First-principles data

Formula & Space group & Functional & Optical anisotropy Δn & Refractive index n \\
\hline
KVBr$_{6}$ & C2/c & r²SCAN, of the electrons alone, at long wavelengths & 0.672 & 3.269 \\